Compound	Space group	Case	Method	Remark	Result
tetragonal OsInGa2	P-42_1m, #113	temperature: 300, bands: hse06, carriers: holes, doping: 19	r2SCAN's bands fitted to HSE06's (with spin-orbit coupling)	-	electronic band gap used (HSE06 hybrid functional, spin-orbit effects included) 0.59 eV
cubic KRuO3	Pm-3m, #221	temperature: 300	Boltzmann equation in r2SCAN	without scattering by spins	directionally averaged lattice contribution to the thermal conductivity at 300 K (DFT, r2SCAN) 13.6 W/mK; minimum principal component of κph(300 K) from the BTE at the r²SCAN level 13.57 W/mK; lattice thermal conductivity anisotropy ratio κ_max/κ_min at 300 K (BTE, r2SCAN) 1.00